Fe₂Pt₂Pd₃ in I4/mmm, No. 139 by GGA-PBE -> electron spin polarization in an energy window around EF -28.27 %, maximum local spin moment 2.885 μB
DyFePd₄ in P6̄m2, No. 187, with the lattice vectors of DyFeNi₄ by LAK -> electron spin polarization in an energy window around EF -49.66 %, maximum local spin moment 4.604 μB
vanadium-gallium in Pm3̄n, No. 223, with the lattice vectors of Nb₃Ga by GGA-PBE (remark: doubtful) -> electron spin polarization in an energy window around EF -41.19 %, maximum local spin moment 0.535 μB
La2TiGaO6 in P4/mmm by GGA-PBE (remark: doubtful) -> electron spin polarization in an energy window around EF 64.72 %
VHfCN in P4/mmm, No. 123 by RPBE (remark: doubtful) -> electron spin polarization in an energy window around EF 15.02 %, maximum local spin moment 0.251 μB
Fe₂AlO₄ spinel, shear strain of +1.2% between the [001] and [110] directions by GGA-PBEsol (remark: doubtful: the average over energy may be far from the value at the Fermi level itself, and can even change the other way) -> electron spin polarization in an energy window around EF -71.65 %
MnRu in Pm3̄m, No. 221 by GGA-PBEsol -> electron spin polarization in an energy window around EF 63.35 %, maximum local spin moment 2.845 μB
Cs₂CuF₆ in Fm3̄m, No. 225, -4.5% biaxial strain parallel to (001), zero out-of-plane strain by GGA-PBEsol -> electron spin polarization in an energy window around EF 99.68 %, maximum local spin moment 0.459 μB, average in-plane stress (σxx + σyy)/2 (tensile > 0) -2.394 GPa